First-principles data

With PBEsol at r2SCAN's lattice, we obtain for N_{As}-Si_{As} in GaAs (charge -1, Cs symmetry, local vibrational mode: the highest of 6) a harmonic mode frequency ω (64-site supercell, Brillouin zone sampled at one point) of 459 cm-1.
Calculations on Pt migration by the vacancy mechanism in MoP in P-6m2 (on P's site, paired with a vacancy of P) with RPBE on r2SCAN geometries (remark: the same calculation in r2SCAN missed its lab check) yield an E_a for diffusion at constant c_v of 1.45 eV.
With PBEsol on rescaled r2SCAN geometries, we obtain for N_{i} migration in Ti2AlC in #194 (remark: not checked against measurements; reaching this path from the most stable site may cost more) a migration energy for three-dimensional diffusion excluding zero-point energy of 3.36 eV and a ZPE-corrected 3D migration barrier (ZPE from r2SCAN) of 3.32 eV.
With r2SCAN, we obtain for Ge on Si's site next to vanadium (V, which isn't a vacancy) on Si's site in 4H-SiC in P63mc (4H polytype, charge +1, on the Si site with 4 C at 1.89 to 1.90 Å and the Si site with 4 C at 1.88 to 1.89 Å) (remark: such values missed their lab check) an initial-state C 1s core-level shift ΔE_B with respect to the perfect crystal for the atom at 1.2 Å from the defect centre of 0.87 eV, an average initial-state C 1s core-level shift (CLS, binding-energy scale) from pristine bulk for 2 atoms in the shell 2.5 Å from the defect center, lower in value of the shell's 2 environments of 0.51 eV, an initial-state C 1s core-level binding energy shift relative to the pristine crystal, averaged over 2 atoms at 2.5 Å from the defect center (higher value of 2 inequivalent site types at that distance) of 0.68 eV, an initial-state Si 2p core-level shift ΔE_B with respect to the perfect crystal for the atom at 2.7 Å from the defect centre of 0.44 eV, an initial-state C 1s core-level shift ΔE_B with respect to the perfect crystal for the atom at 3.3 Å from the defect centre of 0.67 eV and an initial-state C 1s core-level shift ΔE_B with respect to the perfect crystal for the atom at 3.4 Å from the defect centre of 0.53 eV.
With DD-r2SCAN, we obtain for C_{O}-Zr_{Al} in corundum (Al2O3) (energetically preferred configuration in each charge state) (remark: not checked against measurements) a lowest eigenvalue of the elastic dipole tensor in charge state -1, with the Fermi level at the VBM (positive for lattice expansion) of 20.0 eV, a second-largest principal value of the elastic dipole tensor P_ij at q = -1 with the Fermi level at the valence band edge (positive sign for expansion) of 34.4 eV and a largest principal elastic dipole component, q = -1, Fermi level referenced to and set at the VBM (positive sign for lattice dilation) of 37.5 eV.
Calculations on Sn(CH3)2(NH2)2 + NH3 → Sn(CH3)(NH2)3 + CH4 (gas-phase protonolysis) with transition-state theory with Eckart tunneling on PBE0-D3(BJ)//ωB97X-D3(BJ) (remark: the same calculation in ωB97M-V missed its lab check on rates) yield a common logarithm of the high-pressure limiting rate coefficient in cm³ molecule⁻¹ s⁻¹ at 100 °C of -34.0, a common logarithm of the high-pressure limiting rate coefficient in cm³ molecule⁻¹ s⁻¹ at 200 °C of -29.8, a common logarithm of the high-pressure limiting rate coefficient in cm³ molecule⁻¹ s⁻¹ at 300 °C of -26.9 and a common logarithm of the high-pressure limiting rate coefficient in cm³ molecule⁻¹ s⁻¹ at 400 °C of -24.8.
With r2SCAN, we obtain for a free-standing 1.07 nm diameter [2-1-10] nanowire of TaSi2 in P6222 (30 atoms per repeat, as Ta10Si20) a bond deficit of the ideal cut normalised to the bulk bond count (r_cut = 3.13 Å) of 23 % and a share of atoms with fewer nearest neighbours than in the bulk (ideal cut) of 73 %.
Calculations on near-interface oxygen vacancy in a-HfO2/a-Al2O3 (at a depth of 0.1 Å in amorphous Al2O3 from interface 1) with TASK (remark: one site in one model; a metastable level in HSE06; the same calculation in HSE06 missed its lab check) yield a trap energy E_T − E_V for the 0/-1 transition, with respect to the a-HfO2 valence band of 4.48 eV.
With r2SCAN on HSE06 geometries, we obtain for Al_{Zr}-Ga_{Hf} in ordered Hf0.5Zr0.5O2 in #7 (polar orthorhombic phase, Hf and Zr in alternate (001) planes, charge -1, spin 1/2, about C1 symmetry, nucleus: Al with 6 O at 1.92 to 2.00 Å, part of the defect, 1.95 Å from the atom with the most spin) (remark: this charge is never the stable one) a quadrupole coupling constant C_Q(²⁷Al) of 2.73 MHz and a N↑ − N↓ in the atom's Voronoi cell of -0.008 electrons.
Calculations on C_{Si}-V_{N} in beta-Si3N4 in #176 (N site type: 3 × Si at mean 1.74 Å, spin polarization 1 μB at q = -2 and 0 μB at q = -3, metastable minimum used for q = -2) with HISS (remark: it has rearranged away from the named sites; the same atoms are lower as another defect; such values missed their lab check) yield a vertical emission energy for radiative electron capture at charge state -2 of 1.20 eV, an E_opt (vertical), electron photoionization to the conduction band from charge -3 of 3.74 eV, an E_em for hole capture at q = -3 (vertical, if radiative) of 2.88 eV and a vertical photoionisation energy for hole release from charge state -2 of 5.43 eV.
Calculations on hydrogen interstitial close to the amorphous La2O3/amorphous SiO2 interface (3.5 Å from interface 2 in a-SiO2, bonded to 1 O for q = +1 and to 1 Si for q = -1) with HISS (remark: one site in one model; shallow levels aren't counted; includes a wider rearrangement of the stack; its depth differs with its charge) yield a stable charge state at the VBM of amorphous La2O3 of 1 e and a most stable charge state when E_F lies at the CBM of a-La2O3 of -1 e.
With RPBE//rev-vdW-DF2, we obtain for the decomposition step of surface-bound cyclic CCH2CH2CHCHCH2CH2CH to cyclic CCCH2CH2CHCHCH2CH2 plus adsorbed H on Ir(100) an energy barrier for the surface reaction from the adsorbed initial state of 0.16 eV.
With r2SCAN, we obtain for Al-site Mn at the commensurate IrAl(110)/TaN(0001) heterointerface, with TaN in the WC structure type and Ta-terminated (most energetically favourable site, 1 impurity atom per 1.14 nm², cell matching 9:16, misorientation 5.9°, strain on TaN -0.4%/-4.2%) (remark: an idealized interface, with no sites tried inside the TaN) a distance between the manganese solute and its closest iridium neighbor of 2.57 Å, a distance between the manganese solute and its closest tantalum neighbor of 2.68 Å, a distance between the manganese solute and its closest aluminum neighbor of 2.93 Å, a net atomic charge of the Mn solute (Bader) of 0.74 e, an atomic magnetic moment of the Mn solute, Hirshfeld partitioning of 3.62 Bohr magnetons and a V_Voronoi of the Mn solute of 14.7 Å3.
With TASK, we obtain for an O-vacancy–H complex near the interface of SiO2 on Si0.5Ge0.5(001) at its own relaxed lattice constant (at a depth of 0.0 Å in amorphous SiO2 from interface 1) (remark: one site in one model; shallow levels aren't counted) a most stable defect charge state with the Fermi energy at the valence-band maximum of Si0.5Ge0.5 of 1 e and a stable charge state at the CBM of Si0.5Ge0.5 of -1 e.
With r2SCAN+rVV10, we obtain for rutile TiO2 with 2 Ti replaced by Sc and 1 oxygen vacancy in a supercell of 8 formula units (lowest arrangement found, (110) film clamped to the lattice of IrO2, space group Imm2, the ideal rutile cell's axes a ≤ b) (remark: not checked against measurements; for one orientation of the dopants; the film keeps a shear from its dopants' order; undoped rutile TiO2 comes out much too soft; includes local shifts around the defects) a formal-charge ionic polarization of 11.6 μC/cm².
With r2SCAN+rVV10 + harmonic transition-state theory on rescaled rev-vdW-DF2 geometries and vibrations, we obtain for inward diffusion of S at the N-terminated ε-TaN(10-11) surface (1.2 S atoms/nm², from its most stable site on the surface to that 2.15 to 4.3 Å deep) (remark: not checked against measurements; rough, as the saddle is mainly a motion of other atoms; the saddle leads to a state with a displaced host atom) a log₁₀(k/s⁻¹) at 200 °C of -100.6, a log₁₀(k/s⁻¹) at 300 °C of -81.0 and a log₁₀(k/s⁻¹) at 400 °C of -67.1.